First-principles data

| Compound | Symmetry | Functional | Remark | Enthalpy of mixing ΔH_mix from the Pm3̄m end members Ni₃PtN and Cr₃PtN [meV/atom] |
|---|---|---|---|---|
| tetragonal Cr₂NiPtN | P4/mmm, #123 | PET-OMat-S (machine-learned potential) | doubtful: the cell and its end members may not have kept one structure | 19.82 |
| tetragonal CrNi₂PtN | P4/mmm, #123 | PBEsol | doubtful: the cell and its end members may not have kept one structure | -17.27 |